Computed values

We ran r2SCAN+U on Ba<sub>4</sub>Mn<sub>3</sub>O<sub>10</sub> [Cmce, No. 64] and found that its distance between the nearest manganese and oxygen atoms is 1.81 Å and its distance between the nearest barium and oxygen atoms is 2.63 Å.
When interstitial Ar diffusion in SiO<sub>2</sub> [P3<sub>2</sub>21, No. 154] (α-quartz, neutral charge state) is calculated with r²SCAN, the migration barrier along [0 0 1] is 0.15 eV and the three-dimensional diffusion barrier (upper limit) is 1.03 eV.
We ran r2SCAN with HSE06 band edges on a La-on-Pt antisite (LaPt) in BaLa<sub>2</sub>PtO<sub>5</sub> [P4/mbm, No. 127] (remark: further charges may be stable) and found that its unpaired-electron count n<sub>unp</sub> at a net charge of +1 is 0.00 and its unpaired-electron count n<sub>unp</sub> at a net charge of 0 is 1.
We ran PBE0 on Nb on Zr's site next to Si on Zr's site in monoclinic ZrO2 [P21/c] (remark: some electrons of Si_Zr(-2) may be the host's own) and found that its binding energy ((Nb<sub>Zr</sub>–Si<sub>Zr</sub>)<sup>3-</sup> formed from Nb<sub>Zr</sub><sup>1-</sup> + Si<sub>Zr</sub><sup>2-</sup>, positive = bound) is -0.17 eV.
When a F-for-O substitution (FO) in cubic Y<sub>2</sub>O<sub>3</sub> [Ia-3, No. 206] is calculated with r2SCAN with HSE06 band edges (remark: further charges may be stable), the unpaired-electron count n<sub>unp</sub> at a net charge of +1 is 0.00 and the unpaired-electron count n<sub>unp</sub> at a net charge of 0 is 1.
When a neutral Ag vacancy defect (VAg) in AgNbO(SeO<sub>3</sub>)<sub>2</sub> [Cmcm, No. 63] (Ag-rich conditions) is calculated with r2SCAN+rVV10, the defect formation energy is 1.1 eV.
When ScBi<sub>2</sub> [I4/mmm, No. 139] is calculated with r2SCAN+rVV10, the volume is 28 Å³ per atom.
We ran r²SCAN on the (101) surface of DyNiSb2 [P4/nmm] (ending in Sb over NiSb) and found that its isotropic part of the surface stress tensor (positive for tension) is 1.8 N/m.
We ran r2SCAN+rVV10 on a (1 0 0) slab of Bi<sub>2</sub>In<sub>4</sub>S<sub>9</sub> [P2<sub>1</sub>/m, No. 11] (BiS<sub>3</sub>-terminated, with BiIn beneath) and found that its surface energy σ is 0.6 J/m2.
When a Li-for-Ca substitution (LiCa) in olivine-type Ca<sub>2</sub>GeO<sub>4</sub> (4a position with (x, y, z) = (0, 0, 0)) is calculated with HSE (remark: further charges may be stable), the (0/1+) donor level above the valence band is 0.67 eV, the (0/1+) donor level below the conduction band is 4.82 eV, the (1-/0) acceptor level above the valence band is 1.07 eV and the (1-/0) acceptor level below the conduction band is 4.43 eV.
We ran r²SCAN on a (0 0 1) slab of La<sub>2</sub>Pt<sub>3</sub>Ge [Pmm2, No. 25] (Pt-terminated, with La beneath) and found that its work function is 4.1 eV.
When N at the S position in wurtzstannite Cu2ZnGeS4 (site 2a at 0 0.68 0.36, in the growth that favours it most) is calculated with r2SCAN with HSE06 band edges (remark: further charges may be stable), the formation energy for E<sub>F</sub> in the middle of the band gap is 2.25 eV.
We ran r²SCAN on the Ge–Fe complex (GeGa–FeGa) in monoclinic Ga<sub>2</sub>O<sub>3</sub> and found that its binding energy ((Fe<sub>Ga</sub>–Ge<sub>Ga</sub>)<sup>2+</sup> formed from Fe<sub>Ga</sub><sup>1+</sup> + Ge<sub>Ga</sub><sup>1+</sup>, positive = bound) is -0.34 eV, its binding energy ((Fe<sub>Ga</sub>–Ge<sub>Ga</sub>)<sup>1+</sup> formed from Fe<sub>Ga</sub><sup>0</sup> + Ge<sub>Ga</sub><sup>1+</sup>, positive = bound) is 0.03 eV and its binding energy ((Fe<sub>Ga</sub>–Ge<sub>Ga</sub>)<sup>0</sup> formed from Fe<sub>Ga</sub><sup>1-</sup> + Ge<sub>Ga</sub><sup>1+</sup>, positive = bound) is 0.46 eV.
We ran r2SCAN+rVV10 with HSE06 band edges on a Cl-for-O substitution (ClO) in BiCuO<sub>2</sub> [P2<sub>1</sub>/m, No. 11] (on the 2e position, fractional coordinates 0.8, 0.25, 0.92) and found that its (1-/1+) transition level above the valence band is 1.50 eV and its (1-/1+) transition level below the conduction band is 0.33 eV.
We ran r²SCAN on a (0001) slab of CuAsO<sub>3</sub> [R-3, No. 148] (Cu-terminated, with 3 O beneath) and found that its work function is 4.6 eV.
When the (20-1) surface of Ag2InGaTe2Se2 [C2] (ending in AgInTe2 over AgGaSe2, from the bulk band edges) is calculated with HSE, the EA is 4.6 eV.